Computed values

1. Si-terminated C49-TiSi₂(021) with subsurface interstitial N, axes a < c < b, the most weakly bound atom of an adsorbed layer of 9.8 N atoms/nm² (8 per cell), with the others left on the surface, most stable site up to 2.37 Å deep: r2SCAN+rVV10 on rescaled rev-vdW-DF2 geometries (remark: the same calculation in rev-vdW-DF2 missed its lab check on pure metals; the real surface would probably be partly covered by its own adatoms; the layer reconstructs the surface, and other reconstructions may be lower; a whole plane shifted sideways, so it may depend on the slab's size; reference state: metastable, as a structure with one of the layer's atoms under the surface lies lower) energy relative to N on the surface -0.32 eV